According to PBEsol, tetragonal Fe9Pt2Ni (space group P4/mmm) has a lattice parameter a of 3.708 Å and a cell parameter along the c axis of 10.44 Å. According to BEEF-vdW, a neutral Nb vacancy (site 3 of 3) in Nb5TiC6 (space group C2/m) (36-atom cell) has a density of states N(E) averaged over approximately E_F ± 0.4 eV of 0.310 states/eV per atom. At the r²SCAN+rVV10 level, orthorhombic HfZr2Ru3Co3Al3 (space group Imm2) shows an E_form of -0.64 eV/atom. According to rVV10, a free-standing 2D crystal of CdCl2-type nickel dioxide (layer count 2) (remark: doubtful: two programs disagree under rVV10) has a direction-averaged hole mass m_h (harmonic mean) of 3.034 m_0. At the r²SCAN level, tetragonal Fe2PtPdNi2(101) surface (space group P4/mmm) (d_slab = 10.2 Å) shows a density of states N(E) averaged over approximately E_F ± 0.2 eV of 0.791 states/eV per atom, a spin polarisation of the electronic states near the Fermi level of -57.53 % and a largest single-site spin moment (m_max) of 3.264 Bohr magnetons. According to PBEsol, FeRh3Al2 (space group P4/mmm) has an atomic volume of 13.1 Å³/atom. At the r²SCAN level, hexagonal BaIr (space group P6_3/mmc) (remark: doubtful) shows a density of states N(E) averaged over approximately E_F ± 0.4 eV of 0.553 states/eV per atom. At the PET-OMat-S (machine-learned potential) level, MgHg7S2Te6 (space group Pm) shows an elastic Debye temperature θ_D of 133.2 K. At the r²SCAN level, the (11-20) surface of InAl3N2P2 (space group P3m1) (7.0 Å film) shows an ionization potential of 5.19 eV. At the vdW-DF2 level, a thin film exposing the (100) face of CaPdNiP2 (around 8 Å in thickness) shows a work function φ of 4.25 eV. According to r²SCAN+SOC, substitutional B on the Ge site (BGe) (site 4 of 4) in tetragonal Sn5Ge7 (space group P-4m2) (1/14 substitution) has a density of states N(E) averaged over approximately E_F ± 0.4 eV of 0.127 states/eV per atom. At the AM05 level, Bi substituting for W (site 1 of 2) in W4MoN5 (space group P-6m2) (1 in 16) (remark: doubtful: it includes the strain energy of another functional's geometry) shows a ΔE_sub of 1.66 eV. According to r²SCAN+rVV10, the (110) surface of Y4IrAg3 (space group P4/mmm) (9.9 Å film) has a surface energy per unit area of 1.23 J/m^2. According to PET-OMat-S (machine-learned potential), Sn substituting for Ta in CuAl2-type Ta2Ni (space group I4/mcm) (1 in 16) has a ΔE_sub of 0.54 eV. At the HSE06 level, the neutral P vacancy (VP) in hexagonal ordered LaNiSb0.5P0.5 (space group P-6m2) (supercell size: 24 atoms) shows a density of states N(E) averaged over approximately E_F ± 0.4 eV of 0.440 states/eV per atom. At the r²SCAN level, a free-standing 2D crystal of monoclinic Mo3S2Se4 (space group Cm) (layer count 2) shows a conduction-band effective mass of 0.50 m_0. According to LDA, monoclinic ordered Mg0.75Zn0.25O(010) surface (space group Cm) (d_slab = 6.6 Å) (remark: doubtful: it includes the strain energy of another functional's geometry) has a surface energy per unit area of 1.55 J/m^2. At the r²SCAN+rVV10+SOC level, Cd substituting for In (11-fold site) in Sc3Ni2In4 (space group P-6) (1 in 12) (remark: doubtful: it includes the strain energy of another functional's geometry) shows a ΔE_sub of 0.26 eV. According to PBEsol, a neutral Al-on-In antisite defect (AlIn) in orthorhombic In2GaAl4P7 (space group Imm2) (28-atom cell, chemical potentials of the pure elements) has an E_f of -0.76 eV. According to HISS, a (10-10) film of MgPdGa (about 8 Å thick (on the ordered crystal's own axes), with Y for the outermost Ga) has a density of states N(E) averaged over approximately E_F ± 0.2 eV of 0.396 states/eV per atom. At the PBEsol level, orthorhombic MnFe6Ga6 (space group Immm) shows a density of states N(E) averaged over approximately E_F ± 0.4 eV of 0.542 states/eV per atom, a spin polarisation of the electronic states near the Fermi level of -34.06 % and a largest single-site spin moment (m_max) of 3.571 Bohr magnetons. At the PET-OMat-S (machine-learned potential) level, Ir4Co8NiPt (space group C2) shows an E_form of 0.02 eV/atom. According to HSE12s, the (110) surface plane of monoclinic cobalt ditelluride (CoTe2) (space group C2/m) (d_slab = 10.0 Å) has a density of states N(E) averaged over approximately E_F ± 0.2 eV of 0.239 states/eV per atom. According to r²SCAN+D3(BJ), MoW3ReS9Te (space group Cm) has a density of 7.325 g/cm3, a nearest-neighbor distance averaged over all atoms of 2.414 Å, a lattice parameter a of 18.05 Å, a cell length b of 3.235 Å, a cell parameter along the c axis of 9.734 Å and a β (conventional cell) of 94.25 °. At the PBEsol level, tetragonal SrLa4 (space group I4/mmm) shows a density of states N(E) averaged over approximately E_F ± 0.4 eV of 1.556 states/eV per atom. According to PBEsol, trigonal CsNa2Bi(0001) surface (space group P-3m1) (d_slab = 11.4 Å) has an ionization potential of 1.63 eV. According to SevenNet-l3i5 (machine-learned potential), monoclinic In2Ga2ZnCuO8 (space group Pm) has an atomic volume of 12.1 Å³/atom. At the r²SCAN level, orthorhombic TiCuB(001) surface (space group Cmcm) (d_slab = 6.0 Å) shows a nearest-neighbor distance averaged over all atoms of 2.066 Å, a distance between the top and bottom atomic planes of the slab of 4.564 Å and a shortest interatomic distance d_min of 1.722 Å. According to MACE-MPA-0 (machine-learned potential), tetragonal YRh2Sn(100) surface (space group I4/mmm) (d_slab = 11.1 Å) (remark: doubtful) has a surface energy per unit area of 1.00 J/m^2. According to r²SCAN, a neutral O vacancy (site 4 of 5) in Sn3GeO5 (space group P21) (36-atom cell, from the pure elements) has an E_f of 3.44 eV. At the HISS level, a thin film exposing the (001) face of Sc5Si2Te2 (slab thickness of about 11 Å, surface indexed in the ordered cell) shows a density of states N(E) averaged over approximately E_F ± 0.2 eV of 0.600 states/eV per atom. According to PBEsol, a neutral vanadium-on-Mo antisite defect (site 1 of 3) in tetragonal TaVMo6 (space group P4/mmm) (supercell size: 32 atoms) has a density of states N(E) averaged over approximately E_F ± 0.4 eV of 0.554 states/eV per atom.